{"formula": "gaseous ScCp2(OMe)", "xc": "PBE0-D3(BJ)", "shortest Sc-C distance, centre to ligand [Å]": 2.474, "longest Sc–C coordination distance at the Sc center [Å]": 2.497, "central-atom-to-ligand Sc-O distance [Å]": 1.887, "IAO charge on the central Sc [e]": 1.34, "net atomic charge of the central scandium atom by Bader partitioning [e]": 1.90}
{"formula": "gaseous ScCp2(nPr)", "xc": "PBE0-D3(BJ)", "shortest Sc-C distance, centre to ligand [Å]": 2.210, "longest Sc–C coordination distance at the Sc center [Å]": 2.490, "IAO charge on the central Sc [e]": 1.24, "net atomic charge of the central scandium atom by Bader partitioning [e]": 1.78}
{"formula": "gaseous ScCp2(tBu)", "xc": "PBE0-D3(BJ)", "shortest Sc-C distance, centre to ligand [Å]": 2.263, "longest Sc–C coordination distance at the Sc center [Å]": 2.494, "IAO charge on the central Sc [e]": 1.24, "net atomic charge of the central scandium atom by Bader partitioning [e]": 1.78}
{"formula": "gaseous Sc(MeCp)", "case": "name: (methylcyclopentadienyl)scandium", "xc": "ωB97X-D3(BJ)", "shortest Sc–C bond length (central atom to ligand) [Å]": 2.393, "largest Sc–C separation between centre and ligand [Å]": 2.480}